InAl$_{35}$As$_{36}$ (indium aluminum arsenide) (space group P-3m1, trigonal), nonmagnetic calculation by DFT-r2SCAN -> formation energy from the elements -0.29 eV atom⁻¹
SnMoO$_4$ (tin molybdenum oxide) (space group I4$_1$md, tetragonal) by DFT-r2SCAN -> formation energy from the elements -1.92 eV atom⁻¹
RbPt4Ge4 (space group I4/m) by DFT-r2SCAN -> formation energy from the elements -0.49 eV atom⁻¹
antiperovskite Sc3AlC (space group Pm-3m) by r2SCAN+rVV10 -> formation energy from the elements -0.70 eV atom⁻¹